Calculated properties

AgGaZn2 (P4/mmm), cobalt replacing zinc, on 1 of 16 sublattice sites | DFT (PBEsol) | substitution energy E_sub -0.1 eV
MgRh2 (Fd-3m), calcium replacing magnesium, on 1 of 8 sublattice sites | DFT (r2SCAN) | substitution energy E_sub -0.5 eV